Computed values

When the (100) surface plane of Fe-Ni compound Fe2Ni5 (space group C2/c) (d_slab = 10.9 Å) is calculated with DFT-r2SCAN, the electron work function is 4.2 eV.
When the (001) surface plane of Ir-Ni compound Ir2Ni (space group I4/mmm) (d_slab = 10.8 Å) is calculated with DFT-r2SCAN, the electron work function is 5.7 eV.